Comparing methods with experiment: density

CaSO4 (Cmcm). Calculations give 2.59 g/cm³ with DFT (PBE), 2.73 g/cm³ with DFT (r2SCAN) and 2.727 g/cm³ with DFT (PBEsol). Measurements give 2.96 g/cm³ (CaSO4 II (anhydrite)).

Ni3B (Pnma). Calculations give 8.48 g/cm³ with DFT (r2SCAN), 8.57 g/cm³ with revTPSS, 8.79 g/cm³ with DFT (LDA), 8.53 g/cm³ with DFT (PBEsol), 8.2 g/cm³ with DFT (PBE) and 8.55 g/cm³ with r2SCAN+rVV10. In the lab it is 8.2 g/cm³ (orthorhombic, theoretical density) and 8.17 g/cm³ (298 K).

BiBr3 (P21/c). Calculations give 5.7 g/cm³ with r2SCAN+D4, 5.224 g/cm³ with PBE+D3(BJ), 6.2 g/cm³ with HSE06+D3 and 5.94 g/cm³ with r2SCAN+rVV10. Measurements give 5720 kg/m³, or 5.72 g/cm³ (298 K) and 5.604 g/cm³.

KBO2 (R-3c). Calculations give 2.4 g/cm³ with DFT (r2SCAN) and 2.47 g/cm³ with r2SCAN+rVV10. In the lab it is 2.3 g/cm³ (298 K).

U2N3 (P-3m1). Calculations give 13.09 g/cm³ with DFT (PBEsol) and 12.54 g/cm³ with DFT (r2SCAN). Measurements give 12.45 g/cm³ (β, hexagonal), 12.46 g/cm³ (β, La2O3 type, X-ray density) and 12.24 g/cm³ (β, hexagonal, theoretical density).

cubic ZrV2O7 (Pa-3). Calculations give 2.88 g/cm³ with hybrid DFT (HSE06), 2.86 g/cm³ with DFT (r2SCAN) and 2.86 g/cm³ with r2SCAN+U. Measurements give 3.0223 g/cm³ (cubic, ceramic, 300 K, XRD Rietveld refinement).

argyrodite Cu8SiS6. Calculations give 5.24 g/cm³ with DFT (r2SCAN), 5.21 g/cm³ with r2SCANh and 5.1 g/cm³ with hybrid DFT (HSE06). Experiment gives 5.2 g/cm³ (theoretical density from X-ray cell), 5.15 g/cm³ (orthorhombic, calculated from X-ray cell) and 5.05 g/cm³ (orthorhombic, directly measured density).

LiY3GeS7 (P63). Calculations give 3.87 g/cm³ with DFT (r2SCAN). Experiment gives 3.962 g/cm³ (hexagonal, X-ray density).